vanadium aluminum carbide MAX phase (space group P6_3/mmc, no. 194), element: O | the filling of voids (a learned potential's choice of filling) | incorporated O content x (atoms/f.u.) 2